Computed values

[HSE06-D3(BJ)//r2SCAN+rVV10] low-cristobalite SiO2(101) carrying 4.9 single (Q³) SiOH groups per 100 Å², reaction O-AlMe2* + MeOH → O-AlMe(OMe)* + CH4 (co-reactant's ligand exchange; following O-H* + AlMe3 → O-AlMe2* + CH4; the grafted Al is bonded to one O and one OH of the surface), 1.63 nm² cell (remark: r2SCAN+rVV10 missed its lab check on barriers): ΔE‡ relative to the adsorbed reactants = 0.92 eV, E(TS) − E(separated reactants) = -0.06 eV, transition-state energy relative to the adsorbed products = 1.20 eV